Calculated properties

Cu2ZnO4 (copper zinc oxide) (I41/amd), temperature: 300, mass of: Zn, mass: 112.4 by Boltzmann equation in r2SCAN+U, with Zn's mass set to 112.4 -> share of the lattice thermal conductivity that is tunnelling between modes at 300 K by the Boltzmann equation in r2SCAN+U, with one element's mass changed 3.66 %, share of the heat-carrying phonons' scattering that is by four-phonon collisions at 300 K by the Boltzmann equation in r2SCAN+U, with one element's mass changed 6.3 %, free path beyond which half of the heat is carried at 300 K by the Boltzmann equation in r2SCAN+U, with one element's mass changed 39.3 nm, lattice thermal conductivity along a at 300 K by the Boltzmann equation in r2SCAN+U, with one element's mass changed 25.68 W/(m K), lattice thermal conductivity along b at 300 K by the Boltzmann equation in r2SCAN+U, with one element's mass changed 25.68 W/(m K), lattice thermal conductivity along c at 300 K by the Boltzmann equation in r2SCAN+U, with one element's mass changed 6.14 W/(m K)
La2MgNiO6 (lanthanum magnesium nickel oxide) (R-3), temperature: 300, mass of: La, mass: 40.0 by Boltzmann equation in r2SCAN+U, with La's mass set to 40 -> share of the lattice thermal conductivity that is tunnelling between modes at 300 K by the Boltzmann equation in r2SCAN+U, with one element's mass changed 13.28 %, share of the heat-carrying phonons' scattering that is by four-phonon collisions at 300 K by the Boltzmann equation in r2SCAN+U, with one element's mass changed 20.6 %, free path beyond which half of the heat is carried at 300 K by the Boltzmann equation in r2SCAN+U, with one element's mass changed 3.8 nm, lattice thermal conductivity along a at 300 K by the Boltzmann equation in r2SCAN+U, with one element's mass changed 3.77 W/(m K), lattice thermal conductivity along b at 300 K by the Boltzmann equation in r2SCAN+U, with one element's mass changed 3.77 W/(m K), lattice thermal conductivity along c at 300 K by the Boltzmann equation in r2SCAN+U, with one element's mass changed 4.55 W/(m K)
wolframite-type GaTaO4 (P2/c), temperature: 300, grain: 50, mass of: Ga, mass: 54.9 by Boltzmann equation in r2SCAN+U, with Ga's mass set to 54.9 -> share of the lattice thermal conductivity that is tunnelling between modes at 300 K by the Boltzmann equation in r2SCAN+U, with one element's mass changed 4.73 %, share of the heat-carrying phonons' scattering that is by four-phonon collisions at 300 K by the Boltzmann equation in r2SCAN+U, with one element's mass changed 3.3 %, free path beyond which half of the heat is carried at 300 K by the Boltzmann equation in r2SCAN+U, with one element's mass changed 39.0 nm, lattice thermal conductivity along a at 300 K by the Boltzmann equation in r2SCAN+U, with one element's mass changed 10.02 W/(m K), lattice thermal conductivity along b at 300 K by the Boltzmann equation in r2SCAN+U, with one element's mass changed 6.92 W/(m K), lattice thermal conductivity along c at 300 K by the Boltzmann equation in r2SCAN+U, with one element's mass changed 11.71 W/(m K)
SrCu2O2 (strontium copper oxide) (I41/amd), temperature: 300, mass of: Cu, mass: 16.0 by Boltzmann equation in r2SCAN+U, with Cu's mass set to 16 -> share of the lattice thermal conductivity that is tunnelling between modes at 300 K by the Boltzmann equation in r2SCAN+U, with one element's mass changed 9.89 %, share of the heat-carrying phonons' scattering that is by four-phonon collisions at 300 K by the Boltzmann equation in r2SCAN+U, with one element's mass changed 20.1 %, free path beyond which half of the heat is carried at 300 K by the Boltzmann equation in r2SCAN+U, with one element's mass changed 14.5 nm, lattice thermal conductivity along a at 300 K by the Boltzmann equation in r2SCAN+U, with one element's mass changed 4.13 W/(m K), lattice thermal conductivity along b at 300 K by the Boltzmann equation in r2SCAN+U, with one element's mass changed 4.13 W/(m K), lattice thermal conductivity along c at 300 K by the Boltzmann equation in r2SCAN+U, with one element's mass changed 3.71 W/(m K)
LiMgAsO4 (Pnma), temperature: 300, mass of: Li, mass: 24.3 by Boltzmann equation in r2SCAN+U, with Li's mass set to 24.3 -> share of the lattice thermal conductivity that is tunnelling between modes at 300 K by the Boltzmann equation in r2SCAN+U, with one element's mass changed 22.02 %, share of the heat-carrying phonons' scattering that is by four-phonon collisions at 300 K by the Boltzmann equation in r2SCAN+U, with one element's mass changed 26.1 %, free path beyond which half of the heat is carried at 300 K by the Boltzmann equation in r2SCAN+U, with one element's mass changed 12.3 nm, lattice thermal conductivity along a at 300 K by the Boltzmann equation in r2SCAN+U, with one element's mass changed 1.81 W/(m K), lattice thermal conductivity along b at 300 K by the Boltzmann equation in r2SCAN+U, with one element's mass changed 2.81 W/(m K), lattice thermal conductivity along c at 300 K by the Boltzmann equation in r2SCAN+U, with one element's mass changed 2.63 W/(m K)